Computed values

- SiC (space group P-6m2), +0.5% uniaxial strain along [11-20]: r²SCAN+rVV10 lattice constant a 3.079 Å, lattice constant c 6.825 Å, density 2.369 g/cm³, mean distance to the nearest neighbour 1.778 Å, shortest distance from C to its first shell of neighbours 1.778 Å, longest distance from C to its first shell of neighbours 1.782 Å; vs experimental value: unstrained SiC (α (hexagonal), P63mc): density 3.21 g/cm³
- V₃Mo₂Rh (space group P4/mmm, no. 123): PBEsol resistivity times mean free path, ρλ (in the basal plane) 10.36 10⁻¹⁶ Ω m², resistivity times mean free path, ρλ (along c) 15.12 10⁻¹⁶ Ω m², Poisson's ratio (Hill average) 0.368, longitudinal speed of sound in a polycrystal 6.131 km/s, transverse speed of sound in a polycrystal 2.802 km/s, elastic Debye temperature 391.9 K